1. gas-phase dissociative ionization e⁻ + W(CO)4(NMe3) → W(CO)3(NMe3) + CO⁺ + 2 e⁻: PBE0-D3(BJ)//ωB97X-D3(BJ) (remark: not checked against measurements) thermochemical onset at 0 K 15.90 eV
2. the gas-phase dissociative ionization e⁻ + YCl2(NiPr2) → YCl(NiPr2) + Cl⁺ + 2 e⁻: r²SCAN-D4//ωB97X-D3(BJ) (remark: not checked against measurements) thermochemical onset at 0 K 18.45 eV
3. gas-phase ion-pair formation e⁻ + Nb(iPr)F4 → NbF4⁻ + iPr⁺ + e⁻: B2GP-PLYP-D3(BJ)//ωB97X-D3(BJ) (remark: not checked against measurements) thermochemical onset at 0 K 7.92 eV
4. gas-phase dissociative electron attachment e⁻ + Zr(MeCp)(OMe) → Zr(OMe)⁻ + MeCp: CCSD(T)//ωB97X-D3(BJ) (remark: not checked against measurements) thermochemical onset at 0 K 4.09 eV
5. gas-phase NH2⁺ formation via e⁻ + TaF4(NH2) → TaF4 + NH2⁺ + 2e⁻: CCSD(T)//ωB97X-D3(BJ) (remark: not checked against measurements) thermochemical onset at 0 K 15.35 eV
6. gas-phase ion-pair formation e⁻ + InCl3(OMe2) → InCl2(OMe2)⁺ + Cl⁻ + e⁻: CCSD(T)//ωB97X-D3(BJ) (remark: not checked against measurements) thermochemical onset at 0 K 7.37 eV
7. the gas-phase dissociative electron attachment e⁻ + TaCl4(OMe) → TaCl3(OMe)⁻ + Cl: CCSD(T)//ωB97X-D3(BJ) (remark: not checked against measurements) thermochemical onset at 0 K 2.21 eV
8. gas-phase dissociative electron attachment e⁻ + GaMe3(py) → GaMe2(py)⁻ + CH3, py: pyridine: ωB97M-V//ωB97X-D3(BJ) (remark: not checked against measurements; a ground state's spin is unsure; spin-contaminated) thermochemical onset at 0 K 2.70 eV
9. gas-phase dissociative electron attachment e⁻ + MoCl(NCMe)2 → MoCl(NCMe)⁻ (rearranged) + MeCN, NCMe: acetonitrile: ωB97M-V//ωB97X-D3(BJ) (remark: not checked against measurements) thermochemical onset at 0 K 0.23 eV
10. gas-phase ion-pair formation e⁻ + Bi(NMe2)3 → Bi(NMe2)2⁻ + NMe2⁺ (rearranged) + e⁻: B2GP-PLYP-D3(BJ)//ωB97X-D3(BJ) (remark: not checked against measurements) thermochemical onset at 0 K 6.47 eV
11. gas-phase dissociative ionization e⁻ + Hf(SiH3)(NMe2)3 → Hf(SiH3)(NMe2)2 + NMe2⁺ (rearranged) + 2 e⁻: r²SCAN-D4//ωB97X-D3(BJ) (remark: not checked against measurements) thermochemical onset at 0 K 10.14 eV
12. the gas-phase dissociative ionization e⁻ + Ti(OMe)4(OMe2) → Ti(OMe)3(OMe2)⁺ + OCH3 + 2 e⁻: r²SCAN-D4//ωB97X-D3(BJ) (remark: not checked against measurements) thermochemical onset at 0 K 8.71 eV
13. gas-phase ion-pair formation e⁻ + Ni(dmae)2 → Ni(dmae)⁻ + dmae⁺ (rearranged) + e⁻, dmae: 2-dimethylaminoethoxo: B2GP-PLYP-D3(BJ)//ωB97X-D3(BJ) (remark: not checked against measurements; a ground state's spin is unsure; an electronic state is unsure) thermochemical onset at 0 K 9.37 eV
14. gas-phase dissociative ionization e⁻ + WHEt5 → WHEt4⁺ (rearranged) + C2H5 + 2 e⁻: r²SCAN-D4//ωB97X-D3(BJ) (remark: not checked against measurements; a ground state's spin is unsure) thermochemical onset at 0 K 7.33 eV
15. gas-phase dissociative ionization e⁻ + Cu(acac)(C2Me2) → Cu(acac) + MeC≡CMe⁺ + 2 e⁻, C2Me2: 2-butyne, acac: acetylacetonato: PBE0-D3(BJ)//ωB97X-D3(BJ) (remark: not checked against measurements) thermochemical onset at 0 K 10.80 eV
16. the gas-phase dissociative ionization e⁻ + As(NEt2)2(OH) → As(NEt2)2 + OH⁺ + 2 e⁻: B2GP-PLYP-D3(BJ)//ωB97X-D3(BJ) (remark: not checked against measurements) thermochemical onset at 0 K 16.52 eV